First-principles data

## wurtzite GaN in P6₃mc, hexagonal, Ge-Li pair (Ge_Ga–Li_Ga), charge 0, spin 1/2, about Cs symmetry, nucleus: Ga with 4 N at 1.94 to 1.96 Å, 4.36 Å from the atom with the most spin, mean of 2 alike
HSE06 hybrid DFT results
⁶⁹Ga quadrupole coupling constant: 2.89 MHz
EFG asymmetry parameter η: 0.58
spin-up minus spin-down electron count in the atom's Voronoi cell: 0.001 electrons
PAW-sphere p spin population of the atom: 0.001 electrons
d-orbital spin population in the atom's PAW sphere: 0.001 electrons